Formula, System, Functional, Remark, Adsorption energy (negative if bound) [eV]
SiH2(NMe2)2 adsorbed on amorphous SiO2 with 4.1 OH per nm², "undissociated, 0.69 molecules/nm²", rev-vdW-DF2//r2SCAN+rVV10, "the same calculation in r2SCAN+rVV10 missed its lab check; one small patch, and a learned potential made the glass; the surface is metastable, as it has a lower form", -0.98